Calculated properties

formula; symmetry; method; result
NaCeF4; I41/amd; r²SCAN+U shifted to the HSE06 gap; "direct optical absorption onset E_onset at 1 μm⁻¹ 4.65 eV; computed onset energy in excess of the band gap Eg 0.04 eV; direct optical absorption onset E_onset at 10 μm⁻¹ 9.46 eV; direct optical absorption coefficient α at λ = 589 nm 0.00 per μm; ideal solar cell efficiency for a 0.5 μm thick absorber with direct absorption only 0.0 %"
ZnMn3O10; P1; r²SCAN+U+rVV10 shifted to the HSE06 gap; "direct optical absorption onset E_onset at 1 μm⁻¹ 3.48 eV; computed onset energy in excess of the band gap Eg 0.08 eV; ideal solar cell efficiency for a 0.5 μm thick absorber with direct absorption only 1.2 %"
TaSe4Cl6; P-1; r²SCAN+rVV10 shifted to the HSE06 gap; direct optical absorption onset E_onset at 1 μm⁻¹ 1.22 eV
La2Co2O3Se2; I4/mmm; r²SCAN shifted to the HSE06 gap; "direct optical absorption onset E_onset at 1 μm⁻¹ 3.80 eV; computed onset energy in excess of the band gap Eg 0.48 eV; direct optical absorption onset E_onset at 10 μm⁻¹ 4.39 eV; direct optical absorption coefficient α at λ = 589 nm 0.00 per μm; ideal solar cell efficiency for a 0.5 μm thick absorber with direct absorption only 0.3 %"
EuCoF6; P-1; r²SCAN+U shifted to the HSE06 gap; "direct optical absorption onset E_onset at 1 μm⁻¹ 4.27 eV; computed onset energy in excess of the band gap Eg 0.08 eV; direct optical absorption onset E_onset at 10 μm⁻¹ 5.11 eV; direct optical absorption coefficient α at λ = 589 nm 0.00 per μm; ideal solar cell efficiency for a 0.5 μm thick absorber with direct absorption only 0.0 %"
MnV2O4; I41/a; r²SCAN+U shifted to the HSE06 gap; "direct optical absorption onset E_onset at 1 μm⁻¹ 2.86 eV; computed onset energy in excess of the band gap Eg 0.07 eV; direct optical absorption onset E_onset at 10 μm⁻¹ 2.92 eV; direct optical absorption coefficient α at λ = 589 nm 0.00 per μm; ideal solar cell efficiency for a 0.5 μm thick absorber with direct absorption only 6.1 %"
RbNa2CrF8; P-1; r²SCAN+U shifted to the HSE06 gap; "direct optical absorption onset E_onset at 1 μm⁻¹ 3.35 eV; computed onset energy in excess of the band gap Eg 0.11 eV; direct optical absorption onset E_onset at 10 μm⁻¹ 4.83 eV; direct optical absorption coefficient α at λ = 589 nm 0.00 per μm; ideal solar cell efficiency for a 0.5 μm thick absorber with direct absorption only 0.8 %"
Rb2NiBr2Cl2; Cmmm; r²SCAN+U+rVV10 shifted to the HSE06 gap; "direct optical absorption onset E_onset at 1 μm⁻¹ 3.50 eV; computed onset energy in excess of the band gap Eg 0.62 eV; direct optical absorption onset E_onset at 10 μm⁻¹ 3.56 eV; direct optical absorption coefficient α at λ = 589 nm 0.00 per μm; ideal solar cell efficiency for a 0.5 μm thick absorber with direct absorption only 1.1 %"
Ce2O2IBr; P4mm; r²SCAN+U shifted to the HSE06 gap; "direct optical absorption onset E_onset at 1 μm⁻¹ 3.78 eV; computed onset energy in excess of the band gap Eg 0.44 eV; direct optical absorption onset E_onset at 10 μm⁻¹ 6.26 eV; direct optical absorption coefficient α at λ = 589 nm 0.00 per μm; ideal solar cell efficiency for a 0.5 μm thick absorber with direct absorption only 0.4 %"
K3TiV2O8; C2/m; r²SCAN+U shifted to the HSE06 gap; direct optical absorption onset E_onset at 1 μm⁻¹ 1.79 eV